Computed values

an estimate of Eu²⁺'s light (r2SCAN+U ΔSCF and a learned potential's force constants) run on strontium calcium fluoride (Sr2CaF6) (Immm) finished: estimated Stokes shift of the Eu²⁺ emission = 0.14 eV, estimated Eu²⁺ emission bandwidth at 300 K = 151 meV
an estimate of Eu²⁺'s light (r2SCAN+U ΔSCF and a learned potential's force constants) run on calcium oxide (CaO2) (I4/mmm) finished: estimated Stokes shift of the Eu²⁺ emission = 0.62 eV, estimated Eu²⁺ emission bandwidth at 300 K = 372 meV
an estimate of Eu²⁺'s light (r2SCAN+U ΔSCF and a learned potential's force constants) run on Ca4LaO(BO3)3 (Cm) finished: estimated Stokes shift of the Eu²⁺ emission = 0.55 eV, estimated Eu²⁺ emission bandwidth at 300 K = 324 meV